Formula	Symmetry	Case	Functional	Remark	E_f [eV]
Cu11Sb3	Pm	neutral V(Sb) (site 1 of 3), Cu-rich limit, 28-atom supercell	MACE-MPA-0 (machine-learned potential)	-	1.32
Sc2Au2Zn3	C2/m	neutral Zn(i), pure-element reservoirs, 28-atom supercell	HSE06	doubtful: it includes the strain energy of another functional's geometry	0.73
Ba2MgPd4Sb3	P-4m2	neutral V(Pd) (site 1 of 3), pure-element reservoirs, 40-atom supercell	r2SCAN+SOC	-	1.03
Sc4Pt2AgCu	R-3m	neutral Cu(Ag), pure-element reservoirs, 32-atom supercell	r2SCAN	-	-0.07
TaRuPt2	P4/mmm	neutral V(Ta), pure-element reservoirs, 32-atom supercell	r2SCAN	-	3.42
KNaMg2Bi2	P4mm	neutral V(Mg), pure-element reservoirs, 24-atom supercell	r2SCAN	-	2.17
SrAg4In8	C2/m	neutral V(In) (14-fold site), pure-element reservoirs, 26-atom supercell	PET-OMat-S (machine-learned potential)	-	0.40
In4S2Se3Te	-	neutral Te(S) (site 1 of 2) in a sheet, pure-element reservoirs, 20-atom supercell	PBEsol	-	0.68
Ga3Al3P4As2	Cm	neutral P(Al) (next to 1 As and 3 P), pure-element reservoirs, 36-atom supercell	PBEsol	-	2.73
Mo2IrRh	Pmm2	neutral V(Mo) (site 2 of 2), pure-element reservoirs, 32-atom supercell	PET-OMAD-S (machine-learned potential)	-	2.89
RuCu3Al8	C222	neutral Ru(Cu) (site 1 of 3), pure-element reservoirs, 36-atom supercell	SevenNet-0 (machine-learned potential)	doubtful: it relaxed to a cell whose proportions differ from the given one's by over 8%	-1.36
Ge2BiSbSe5	Cm	neutral V(Sb), pure-element reservoirs, 36-atom supercell	PET-OMat-S (machine-learned potential)	-	1.33